Computed values

Crystal  Space group  Method  Remark  Result
K2NaInCl6  P21/c  r2SCAN+rVV10  -  upper limit of the phonon spectrum 303 1/cm; highest LO phonon frequency at Γ 303 1/cm; mean phonon frequency 142 1/cm; Debye temperature from the first moment of the phonon density of states 272 K; widest gap in the phonon density of states 11 1/cm; vibrational energy at 0 K 26.3 meV per atom
PtSnSe4  P2/m  r2SCAN+rVV10  -  upper limit of the phonon spectrum 236 1/cm; highest LO phonon frequency at Γ 235 1/cm; mean phonon frequency 155 1/cm; Debye temperature from the first moment of the phonon density of states 297 K; widest gap in the phonon density of states 0 1/cm; vibrational energy at 0 K 28.7 meV per atom
PrZr3F15  R3m  DFT (r2SCAN)  -  upper limit of the phonon spectrum 683 1/cm; highest LO phonon frequency at Γ 664 1/cm; mean phonon frequency 273 1/cm; Debye temperature from the first moment of the phonon density of states 523 K; widest gap in the phonon density of states 52 1/cm; vibrational energy at 0 K 50.7 meV per atom
Ba3LaBiS6  R-3c  r2SCAN+rVV10  -  upper limit of the phonon spectrum 297 1/cm; mean phonon frequency 144 1/cm; Debye temperature from the first moment of the phonon density of states 275 K; widest gap in the phonon density of states 0 1/cm; vibrational energy at 0 K 26.7 meV per atom; cv at 298 K 0.275 kJ/(kg K)
BaRu3O12  R3c  DFT (r2SCAN)  has imaginary modes; may be too low, without LO-TO splitting  upper limit of the phonon spectrum 969 1/cm
LaAg3(CN)6·3H2O  P6_3/mcm  r2SCAN+rVV10  -  upper limit of the phonon spectrum 3656 1/cm; mean phonon frequency 731 1/cm; Debye temperature from the first moment of the phonon density of states 1402 K; widest gap in the phonon density of states 1347 1/cm; vibrational energy at 0 K 135.9 meV per atom; cv at 298 K 0.638 kJ/(kg K)
Sc2GeSe  R-3m  DFT (r2SCAN)  -  upper limit of the phonon spectrum 283 1/cm; mean phonon frequency 177 1/cm; Debye temperature from the first moment of the phonon density of states 339 K; widest gap in the phonon density of states 0 1/cm; vibrational energy at 0 K 32.9 meV per atom; cv at 298 K 0.387 kJ/(kg K)
Mn3Fe3Si2  R3m  DFT (r2SCAN)  -  upper limit of the phonon spectrum 364 1/cm; mean phonon frequency 234 1/cm; Debye temperature from the first moment of the phonon density of states 448 K; widest gap in the phonon density of states 0 1/cm; vibrational energy at 0 K 43.5 meV per atom; cv at 298 K 0.458 kJ/(kg K)
Co21Ga2B6  Fm-3m  DFT (r2SCAN)  -  upper limit of the phonon spectrum 577 1/cm; mean phonon frequency 267 1/cm; Debye temperature from the first moment of the phonon density of states 512 K; widest gap in the phonon density of states 115 1/cm; vibrational energy at 0 K 49.6 meV per atom; cv at 298 K 0.428 kJ/(kg K)
zircon-type YAsO4  I4_1/amd  DFT (r2SCAN)  -  upper limit of the phonon spectrum 942 1/cm; highest LO phonon frequency at Γ 936 1/cm; mean phonon frequency 396 1/cm; Debye temperature from the first moment of the phonon density of states 759 K; widest gap in the phonon density of states 260 1/cm; vibrational energy at 0 K 73.6 meV per atom
Y2PtN2  I4/mmm  DFT (r2SCAN)  may be too low, without LO-TO splitting  upper limit of the phonon spectrum 641 1/cm
ScFeSi  Pnma  DFT (r2SCAN)  -  upper limit of the phonon spectrum 398 1/cm; mean phonon frequency 240 1/cm; Debye temperature from the first moment of the phonon density of states 460 K; widest gap in the phonon density of states 43 1/cm; vibrational energy at 0 K 44.6 meV per atom; cv at 298 K 0.515 kJ/(kg K)
C6H10S  C2/c  r2SCAN+rVV10  -  upper limit of the phonon spectrum 3206 1/cm; mean phonon frequency 1235 1/cm; Debye temperature from the first moment of the phonon density of states 2369 K; widest gap in the phonon density of states 1333 1/cm; vibrational energy at 0 K 229.6 meV per atom; cv at 298 K 1.33 kJ/(kg K)
MgTiN2  Pnma  DFT (r2SCAN)  -  upper limit of the phonon spectrum 825 1/cm; highest LO phonon frequency at Γ 825 1/cm; mean phonon frequency 427 1/cm; Debye temperature from the first moment of the phonon density of states 819 K; widest gap in the phonon density of states 0 1/cm; vibrational energy at 0 K 79.4 meV per atom
GeIrS  P2_1/c  DFT (r2SCAN)  -  upper limit of the phonon spectrum 371 1/cm; mean phonon frequency 228 1/cm; Debye temperature from the first moment of the phonon density of states 438 K; widest gap in the phonon density of states 8 1/cm; vibrational energy at 0 K 42.5 meV per atom; cv at 298 K 0.225 kJ/(kg K)
Ba3AlS4Cl  Pnma  r2SCAN+rVV10  -  upper limit of the phonon spectrum 524 1/cm; highest LO phonon frequency at Γ 524 1/cm; mean phonon frequency 177 1/cm; Debye temperature from the first moment of the phonon density of states 339 K; widest gap in the phonon density of states 131 1/cm; vibrational energy at 0 K 32.9 meV per atom